the reaction Mo((CH3)3CN)2(N(CH3)2)2* → Mo((CH3)3CN)2(CH3NCH2)(N(CH3)2)* + H* on Mo(110) precovered with 1.1 (CH3)3CN per nm², 1.75 nm² cell; harmonic transition-state theory on r2SCAN+rVV10//rev-vdW-DF2 (remark: the same calculation in rev-vdW-DF2 missed its lab check on clean surfaces' barriers; may be too fast, as any rise to the separated fragments isn't counted); log10 of the reactive uptake coefficient at 300 °C, excluding site blocking by the layer: 0.0
reaction N2H4* → 2 NH2* on Ru(0001) precovered with 1.3 PhEt per nm², 1.59 nm² cell, PhEt: ethylbenzene; harmonic transition-state theory on optB88-vdW//rev-vdW-DF2 (remark: the same calculation in rev-vdW-DF2 missed its lab check on clean surfaces' barriers; any barrier to entering the layer is left out); log10 of the reactive uptake coefficient at 300 °C, excluding site blocking by the layer: 0.0
N$_{2}$H$_{4}$(ads) → 2 NH$_{2}$(ads) on Rh(111) with 6.0 preadsorbed Cl atoms per nm², 1.01 nm² cell; harmonic transition-state theory on RPBE//rev-vdW-DF2 (remark: the barrier may be too low, as DFT didn't follow the whole path; any barrier to entering the layer is left out); log10 of the reactive uptake coefficient at 300 °C, excluding site blocking by the layer: -3.3